First-principles data

| formula | space group | theory | electron mass (in the ab plane) [m_e] | electron mass (along c) [m_e] |
|---|---|---|---|---|
| Ba5Er8Zn4O21 | I4/m | DFT (r2SCAN) | 5.7 | 1.0 |